At the PBEsol level, grain-boundary diffusion of Cu in the fcc Rh Σ5 (001) twist boundary (remark: the same calculation in r2SCAN missed its lab check) shows an Em of the substitutional Cu–Rh vacancy pair along [310] of 0.58 eV and an Em of the substitutional Cu–Rh vacancy pair along [-130] of 0.57 eV.